First-principles data

Q: What does DFT-HSE06 give for Au<sub>3</sub>NbTe<sub>4</sub> in P-43m, #215?
A: The calculated E<sub>g</sub> is 1.57 eV.